DFT results

(001) Mo5B2P surface (space group I4/mcm, No. 140), top layer P, then 2 Mo; r2SCAN; work function φ 4.71 eV